Formula  Symmetry  System  Method  Remark  Result
delafossite PdCoO2  R-3m  -0.5% uniaxial strain along [11-20]  PW91  -  mean magnitude of the group velocity on the Fermi surface 4.571 10⁵ m/s
L11 CuNi  -  -  TPSS  -  mean magnitude of the group velocity on the Fermi surface 3.664 10⁵ m/s; maximum spin magnetic moment on a single atom 0.166 Bohr magnetons
cubic InTi  Pm-3m, cubic  -  PBE  -  mean magnitude of the group velocity on the Fermi surface 2.414 10⁵ m/s; spin polarisation near the Fermi level 6.11 %
cubic MoRuV2  Fm-3m, cubic  under 4.5 GPa pressure  LDA (VWN)+SOC  doubtful  mean magnitude of the group velocity on the Fermi surface 2.946 10⁵ m/s